Computed values

We ran r2SCAN-D4//ωB97X-D3(BJ) on the gas-phase dissociation SnCl(OH)2 → Sn(OH)2 + Cl (remark: not checked against measurements) and found that its bond dissociation energy at 0 K is 2.02 eV.

We ran ωB97M-V//ωB97X-D3(BJ) on the gas-phase dissociation YCl2(NHMe) → YCl(NHMe) + Cl (remark: not checked against measurements) and found that its bond dissociation energy at 0 K is 5.46 eV.

We ran r2SCAN-D4//ωB97X-D3(BJ) on the unimolecular decomposition of FeI(CO)4(g) to Fe(CO)4(g) and I(g) (remark: not checked against measurements; a ground state's spin is unsure) and found that its bond dissociation energy at 0 K is 2.19 eV.

We ran B2GP-PLYP-D3(BJ)//ωB97X-D3(BJ) on the gas-phase dissociation Ti(OMe) → Ti + OCH3 (remark: not checked against measurements; a ground state's spin is unsure) and found that its bond dissociation energy at 0 K is 3.84 eV.

When the unimolecular decomposition of CF3I(g) to CF2I(g) and F(g) is calculated with r2SCAN-D4//ωB97X-D3(BJ) (remark: not checked against measurements), the bond dissociation energy at 0 K is 4.98 eV.

We ran CCSD(T)//ωB97X-D3(BJ) on the gas-phase dissociation 1-C4H8 → CH3CH2CHCH + H (parent molecule: 1-butene) (remark: not checked against measurements) and found that its bond dissociation energy at 0 K is 4.71 eV.

When the gas-phase dissociation SnMe(NMe2)3 → Sn(NMe2)3 + CH3 is calculated with B2GP-PLYP-D3(BJ)//ωB97X-D3(BJ) (remark: not checked against measurements), the bond dissociation energy at 0 K is 2.59 eV.

When the gas-phase dissociation MoOCl(NEt2) → MoOCl + NEt2 is calculated with ωB97M-V//ωB97X-D3(BJ) (remark: not checked against measurements; a ground state's spin is unsure), the bond dissociation energy at 0 K is 3.33 eV.